Calculated properties

compound & space group & case & functional & result \\
\hline
YRe4Si2 & P42/mnm & (001) surface, 10.3 Å film & PBEsol & E_vac − EF 4.65 eV \\
ordered Si₀.₅Ge₀.₅ (100) & C2, no. 5 & H-terminated 3.5 Å slab & MS-PBEl & computed smallest direct gap 4.069 eV \\
S2 Th1 (111) & Fm3̄m, no. 225 & 11.4 Å slab & HSE12s & computed smallest direct gap 3.506 eV \\
Al1 B5 N6 (100) & C2, no. 5 & 4.0 Å slab & HSE06 & average distance from each atom to its closest neighbor 1.514 Å; geometric slab thickness excluding atomic radii 2.902 Å; minimum interatomic distance 1.475 Å \\